formula & space group & theory & remark & ΔHf [eV per atom] \\
\hline
PbGe & R-3m & DFT (r2SCAN) & doubtful: it includes the strain energy of another functional's geometry & 0.2 \\